First-principles data

With DFT-r2SCAN, we obtain for intermetallic Pd3Sn4 in C2/m, no. 12 an atomic volume of 20.6 Å3/atom. With r²SCAN, against HSE06's band edges, we obtain for the Si self-interstitial in BaSi4O9 in P321, no. 150 an EC − ED of 2.47 eV and a trap depth of the deepest defect level, relative to the nearest band edge of 2.68 eV. Calculations on the rubidium niobate(001) surface in C2/m, no. 12 (slab: large) with the study of adsorption in HSE06 (starting from r²SCAN's structures) (remark: at this coverage) yield a ΔE_H* (HSE06) of 0.76 eV. Calculations on Sc4SbTe3 in I4/mmm, no. 139 with r²SCAN+rVV10 (remark: 89% if the elements aren't told apart) yield an area fraction of the dominant facet family in the Wulff shape of 60 %. With DFT-r2SCAN, we obtain for ZnAlPS in R3m, no. 160 a shear modulus μ of 44 GPa and an elastic modulus of 112 GPa. Calculations on a neutral Sr vacancy in Ba2Sr2Au3 in I213 with DFT-r2SCAN yield a change in total cell magnetization due to one vacancy of 0.00 μ_B. With r²SCAN+rVV10, we obtain for rocksaline MgMoN2 a formation energy per atom of -1.13 eV atom⁻¹. Calculations on Ti3O3N2 in Cmcm, no. 63 with the study of doping limits (r²SCAN+rVV10, against HSE06's band edges) yield an n-type Fermi-level pinning position below the conduction band edge of 0.81 eV and a p-type doping limit above the VBM of 2.00 eV. Calculations on Ca24Co5InO36 in P-3 with r²SCAN+U (remark: the magnetic order is undecided) yield a largest site-resolved magnetic moment of 1.73 μ_B, a μ_0M_s of 0.06 T and an energy gain of the FM state over the most stable alternative spin configuration of 0.0 meV per magnetic atom. With a fit to the RPA's screening (on r²SCAN's bands), we obtain for Ag2Ga2Te3S in C2, no. 5 a screening parameter of 1.19 Å⁻¹. With r²SCAN+rVV10, we obtain for ordered CdTe0.75Se0.25 in Pmm2, no. 25 a formation energy per atom of -0.56 eV atom⁻¹. With r²SCAN+rVV10, we obtain for pyrite-type CdSe2 a formation energy per atom of -0.47 eV atom⁻¹.